DFT results

pair of neutral Se and W atoms in vacuum, lowest electronic state found, relative to the separate atoms
functional: scalar-relativistic ωB97M-V
remark: not checked against measurements
interaction energy ΔE_int at 0.35 Å: 8621.3 eV
interaction energy ΔE_int at 0.4 Å: 5872.8 eV
interaction energy ΔE_int at 0.45 Å: 4137.1 eV
interaction energy ΔE_int at 0.5 Å: 2972.0 eV
interaction energy ΔE_int at 0.6 Å: 1555.0 eV
interaction energy ΔE_int at 0.7 Å: 860.2 eV

complex of Al(C₂H₅)(CH₃)₂ with Zn(C₂H₅)Cl formed when Al(CH₃)₂Cl and Zn(C₂H₅)₂ exchange ligands in the gas phase, singlet
functional: PW6B95-D3(BJ)//ωB97X-D3(BJ)
remark: not checked against measurements
enthalpy relative to the separated reactants at 298 K: -72.6 kJ mol⁻¹

V_O defect in amorphous In-Ga oxide, In/Ga = 3/1, mean over 7 sites with 3 In + 1 Ga around the O site
functional: hybrid DFT (HSE06)
remark: a learned potential made the glass; probably too shallow; leaves out levels buried in the valence band; some of its traps are shallow in r2SCAN, and may ionise in a larger cell
occupied Kohn-Sham defect level with respect to the conduction band edge, charge 0: -0.88 eV

wurtzite GaN doped with 8.33% La on the cation sites, stress-free, one quasi-random Ga44La4N48 cell, lowest unconstrained path found for polarization reversal in 48 formula units
functional: r2SCAN+rVV10
volume per cation site (TS): 24.57 Å³
c/a ratio at the transition state: 1.654
calculated energy gap (at the transition state): 1.81 eV

surface reaction TiF₄* + H* → TiF₃* + HF* on the Si-terminated (111) surface of C54 TiSi₂
functional: harmonic transition-state theory on RPBE//rev-vdW-DF2
remark: the saddle is only one stage's, and another may be higher; DFT didn't follow the whole path
log10 of the forward reaction rate per site in s⁻¹ at unit coverages and 200 °C: -5.6
log10 of the forward reaction rate per site in s⁻¹ at unit coverages and 300 °C: -2.4
log10 of the forward reaction rate per site in s⁻¹ at unit coverages and 400 °C: -0.2
log10 of the reverse rate constant in s⁻¹ at 300 °C, per site at unit coverages: 7.0

H₂O* → OH* + H* on O-precovered, Si-terminated tetragonal MoSi₂(112) (14.5 O/nm²), 1.24 nm² cell
functional: r2SCAN+rVV10//rev-vdW-DF2
remark: not checked against measurements; the surface itself rearranges; the layer rearranges into a lower form than its reference; the layer has a lower arrangement that the search missed; may include a further rebuilding of the surface
reaction energy with each species adsorbed separately: -0.27 eV

GaN, B–vacancy complex (B_Ga–V_Ga), charge 0, spin 3/2, about C1 symmetry, nucleus: N with 1 B at 1.60 Å and 2 Ga at 1.99 to 2.00 Å, with the most spin
functional: PBEsol on HSE06 geometries
¹⁴N isotropic hyperfine coupling constant: 7.99 MHz
axial part b of the ¹⁴N hyperfine interaction (A∥ = a_iso + 2b): 10.8 MHz
C_Q(¹⁴N): 2.58 MHz
local spin population from Voronoi analysis: 0.703 electrons

perovskite-structured SrTiO₃, (111) film clamped to the lattice of CaRuO3, space group P-1, pseudocubic axes a ≤ b ≤ c
functional: DFT (LDA)
remark: the same calculation in r2SCAN+rVV10 missed its lab check; r2SCAN+rVV10 missed a lab check of how strain shifts anatase's soft mode; omits the quantum motion that keeps real SrTiO3 non-polar
soft-mode frequency ω_s in the a direction: 106 cm⁻¹
wavenumber of the soft transverse optical phonon polarised along b: 106 cm⁻¹
soft-mode frequency ω_s in the c direction: 121 cm⁻¹
soft-mode fraction of the ionic dielectric constant along a: 0.59
fraction of the b-axis ionic permittivity due to the soft mode: 0.59
soft-mode dielectric strength normalised to the sum over all polar phonons (E ∥ c): 0.85

CNC(CH₃)(O)NC* fragmentation step giving CH₃C(O)NC* + CN* on an Ni(111) slab
functional: rev-vdW-DF2
remark: this method missed its lab check
energy barrier for the surface reaction from the adsorbed initial state: 0.03 eV

the aqueous equilibrium [Hg(H2O)6]²⁺ + C2H3O2⁻ ⇌ [Hg(C2H3O2)(H2O)3]⁺ + 3 H2O, ligand, in any protonation state: acetate
functional: ωB97M-V/SMD//B3LYP-D4 with 12 explicit outer waters
remark: this method missed its lab check; the method's mean absolute error on like measurements is 1.8 log units; a structure keeps a stray imaginary mode
decadic logarithm of the complexation constant at 25 °C: 2.3
standard Gibbs free energy change for the reaction at 25 °C: -12.9 kJ mol⁻¹

dissociative electron attachment to gas-phase AlCl₃(AsH₃) producing AlCl₃⁻ and AsH₃
functional: PBE0-D3(BJ)//ωB97X-D3(BJ)
remark: not checked against measurements
thermodynamic energy threshold E_thr at 0 K: -0.74 eV

pair of neutral S and Au atoms in vacuum, lowest electronic state found, head-on collision, by centre-of-mass energy
functional: scalar-relativistic MP2
remark: not checked against measurements
r_min at 1 eV: 1.713 Å
r_min at 3 eV: 1.644 Å
r_min at 10 eV: 1.499 Å
r_min at 30 eV: 1.305 Å
r_min at 100 eV: 1.059 Å
r_min at 300 eV: 0.836 Å

4H-SiC (P63mc), interstitial Ti
functional: hybrid DFT (HSE06)
remark: a lower state may be missing; less sure for a partly filled d or f shell; the host's gap may be too narrow; this method missed its lab check
ε(+3/+2) − E_v: 0.73 eV
E_c − ε(+3/+2): 2.41 eV
ε(+2/+1) − E_v: 1.89 eV
E_c − ε(+2/+1): 1.25 eV
ε(+1/0) − E_v: 2.82 eV
E_c − ε(+1/0): 0.32 eV

low-density amorphous InGaZnO₄ (4.75 g/cm³), Zn atom (bonded to 4 O; 2.38 Å from the defect) at interstitial H (charge +1; as a hydroxyl; nearest metals Zn at 2.4 Å, Zn at 2.4 Å, Ga at 2.7 Å, In at 2.9 Å and Zn at 3.4 Å)
functional: DFT (r2SCAN)
remark: such values missed their lab check; a learned potential made the glass
⁶⁷Zn quadrupolar coupling constant C_Q: 31.4 MHz
η_Q: 0.24

Ta(CH₃O)(NH)(ads) → Ta(CH₃O)N(ads) + H(ads) on ε-TaN(101̄1) (N termination)
functional: RPBE//rev-vdW-DF2
remark: this method puts whole depositions too far uphill
reaction energy with each species adsorbed separately: -0.54 eV

the reaction MoCpCl2* → MoCl2* + (Cp)* on Mo(110)
functional: harmonic transition-state theory on rev-vdW-DF2
remark: this method missed its lab check on barriers; only an estimate, as no saddle converged
lg(k_fwd/s⁻¹) at 200 °C: 4.1
lg(k_fwd/s⁻¹) at 300 °C: 5.5
lg(k_fwd/s⁻¹) at 400 °C: 6.5
log10 of the reverse rate constant in s⁻¹ at 300 °C, per site at unit coverages: 1.2

an antiparallel bilayer of SnSe2 in AbC AcB stacking, at -4% biaxial strain, sites lettered from the bottom, anions in capitals
functional: rev-vdW-DF2 with spin-orbit coupling
remark: not checked against measurements
difference in mean electrostatic potential at the atomic sites (upper layer minus lower): 26.3 mV

(0001)-oriented α-Al₂O₃ with its surface hydroxylated to 15.3 bridging OH per nm², C atom (in C6H16HfN2; bonded to 3 H and C; one of 2 alike) of the adsorbed product of the step O-H* + O-Hf(NEtMe)3* → (O)2Hf(NEtMe)2* + HNEtMe (earlier: Hf(NEtMe)4 binds at O-H and loses NEtMe as HNEtMe), coverage 0.73 per nm²
functional: PBEsol ΔSCF on r2SCAN+rVV10 geometries
remark: its lab check passed, but had no case like this; the product may have lower forms
C 1s BE (vs. E_vac of the adsorbate-free surface, one-point calibration to experiment): 288.89 eV

magnesium-doped P6₃mc ZnO with 1.39% substitution on the zinc sublattice (5.9×10²⁰ dopant atoms/cm³), periodic array of neutral dopants, at the undoped r2SCAN lattice
functional: DFT (r2SCAN)
remark: not checked against measurements
⟨Δa/a⟩ expected on full cell relaxation: -0.005 %
lattice strain Δc/c₀ at zero stress: -0.029 %
strain normal to the c axis if the cell were allowed to relax: 0.007 %
linear lattice dilation per unit dopant density: -0.09 Å³
calculated band gap change due to dopant-induced lattice strain alone: 0.001 eV

Ruddlesden-Popper Sr₃Ti₂O₇ with 1 Sr replaced by Ca per 2 formula units, stress-free, space group P1, the ideal Ruddlesden-Popper cell's axes a ≤ b
functional: r2SCAN+rVV10
remark: not checked against measurements; includes local shifts around the defects
average polar displacement of Ti along a: 0.001 Å
mean polar off-centring of titanium along the b axis: 0.027 Å
mean polar off-centring of titanium along the c axis: 0.004 Å

H in place of one Ir atom 2.2 Å below the Ir(111) surface, H sits at the side of the vacancy, whose formation is included
functional: rev-vdW-DF2
remark: this method missed its lab check on pure metals
substitution energy (H taken from gaseous ½ H2, Ir returned to solid Ir): 1.46 eV
segregation energy relative to the equivalent site 4.4 Å below the surface (negative if this site is favored): -0.70 eV

tetragonal (P42/nmc) ZrO2 with Y on 6.25% of the cation sites and F on 3.12% of the anion sites, stress-free, one quasi-random Zr30Y2O62F2 cell
functional: DFT (r2SCAN)
remark: not checked against measurements
minimum pseudocubic lattice parameter: 5.114 Å
intermediate pseudocubic lattice parameter: 5.116 Å
length of the longest pseudocubic cell edge: 5.242 Å

Si(001) 2x1 (rest of the surface covered with Cl), reaction GeH3Cl(g) → GeH3* + Cl* (dissociative adsorption) at the two atoms of one dimer (bare Si and bare Si), 2.36 nm² cell
functional: r2SCAN+rVV10
Δμ_⊥ per cell (TS minus unreacted surface, positive toward vacuum): 0.48 e Å
Hirshfeld (stockholder) charge of the reacting Ge atom in the transition structure: 0.32 e
Hirshfeld (stockholder) charge of the reacting Cl atom in the transition structure: 0.01 e
change in the cell's outward dipole (with the products adsorbed, from the surface before the step): 0.07 e Å

a-TiO₂ with an OH site density of 4.1 sites/nm², reaction O-H* + Hf(NMe2)4 → O-Hf(NMe2)3* + HNMe2 (Hf(NMe2)4 = tetrakis(dimethylamido)hafnium), 1.46 nm² cell, gas at 10 Pa
functional: transition-state theory on HSE06-D3(BJ)//r2SCAN+rVV10
remark: r2SCAN+rVV10 missed its lab check on sticking probabilities; one patch of a glass that a learned potential made
log10(net TOF / s⁻¹) at 150 °C, without competing reactions: 4.1
log10(net TOF / s⁻¹) at 250 °C, without competing reactions: 4.1
log10(net TOF / s⁻¹) at 350 °C, without competing reactions: 4.0
log10(net TOF / s⁻¹) at 450 °C, without competing reactions: 4.0

clean Ru(0001), reaction [C2H3O2]* + Ru(EtCp)(dmpd) → dmpd* + [C2H3O2]Ru(EtCp)* (Ru(EtCp)(dmpd) = (2,4-dimethylpentadienyl)(ethylcyclopentadienyl)ruthenium) at a full inhibitor layer of acetic acid (bound by AcOH → C2H3O2* + ½ H2; 7.6 per nm²), 1.57 nm² cell, gas at 10 Pa
functional: transition-state theory on optB88-vdW//r2SCAN+rVV10
remark: not checked against measurements; a surface atom is drawn up, over an unknown barrier; from a constrained structure, not a true saddle; its electronic state is in doubt; with estimated vibrations
log k (base 10, k in s⁻¹) for the surface reaction from the adsorbed state at 250 °C: -62.1

gaseous RuH2(CO)4
functional: PBE0-D3(BJ)
central-atom-to-ligand Ru-H distance: 1.634 Å
minimum Ru-C distance from the central atom to a ligand: 1.930 Å
maximum Ru-C distance between the central atom and its ligands: 1.964 Å
intrinsic atomic orbital (IAO) charge of the central Ru atom: 0.49 e
Bader charge of the central Ru atom: 0.75 e

In-Zn-O in the amorphous phase (In:Zn at. ratio 2:1), O atom (bonded to 4 In and 1 Zn; to 3 In and 1 Zn without the defect; 2.88 Å from the defect) at an O vacancy holding one H (charge +1; as H on metal; the missing O was bonded to 3 In and 1 Zn; nearest metals Zn at 2.2 Å, In at 2.2 Å, In at 2.3 Å, In at 2.3 Å and Zn at 3.4 Å)
functional: DFT (r2SCAN)
remark: not checked against measurements; a learned potential made the glass; without the cell's charged background, about 0.2 eV higher per unit of positive charge; with the core hole its sign may differ
initial-state O 1s core-level binding energy shift relative to the O average in the defect-free film: 0.23 eV
ΔE_B(O 1s, initial state) with respect to the same site in the defect-free cell: 0.10 eV

Si DB with three C nearest neighbours near the interface of SiO₂/4H-SiC, polar faces, 0.8 Å into the 4H-SiC from interface 1, the Si face, (0001), of 4H-SiC against SiO2, total charge -1, reaction: Si-H → H in one of that atom's back bonds
functional: HISS
remark: one path at one site in one model; the bonds that change differ from those named; the same calculation in HSE06 missed its lab check
barrier height for the reverse reaction: 0.44 eV

gas-phase dissociative electron attachment e⁻ + SeCl(NEtMe) → Se(NEtMe)⁻ + Cl
functional: CCSD(T)//ωB97X-D3(BJ)
remark: not checked against measurements
thermodynamic energy threshold E_thr at 0 K: 1.01 eV

Ga-Zn-O in the amorphous phase (Ga:Zn at. ratio 1:1), Ga atom (neighbours O at 1.84, 1.84, 1.85 and 1.95 Å; H at 1.96 Å; nearest metal Zn at 2.84 Å; 1.96 Å from the defect) at an O vacancy holding one H (charge 0; as H on metal; the missing O was bonded to 1 Ga and 2 Zn; nearest metals Ga at 1.6 Å, Zn at 1.7 Å, Zn at 2.3 Å, Ga at 3.2 Å and Ga at 3.4 Å)
functional: HSE06 on r2SCAN geometries
remark: a learned potential made the glass; this form is never the stable one in HSE06
l = 0 component of the spin population in the atom's PAW augmentation sphere: -0.001 electrons
p spin population ρ_p inside the atom's PAW sphere: 0.001 electrons
d component of the site-projected spin magnetisation (PAW sphere): 0.003 electrons

adsorbate-free (111) surface of CoSi₂ with Si/Co/Si as its top three atomic layers, Cl atom (in Cl3Ti; bonded to Ti, and to Si of the surface; one of 2 alike) of reacted TiCl4 (split into Cl3Ti (on Co and Si) and Cl (on Co and Si)), coverage 0.91 per nm²
functional: r2SCAN+rVV10
remark: other products may be lower
internuclear distance of the chlorine-titanium bond: 2.51 Å
distance from adsorbate Cl to the bonded surface Si atom: 2.22 Å
height above the topmost non-hydrogen atom of the adsorbate-free surface: 2.2 Å

a-SiO₂ with an OH site density of 4.1 sites/nm², reaction CF3COOH → O2CCF3* + H* (opening one of the surface's Si-O bonds), 1.45 nm² cell
functional: ωB97M-V//r2SCAN+rVV10
remark: r2SCAN+rVV10 missed its lab check on barriers; a lower path may exist; one patch of a glass that a learned potential made; the slab has a lower form
barrier height measured from the adsorbed state: 1.53 eV
energy of the transition state with respect to the separated reactants: 0.55 eV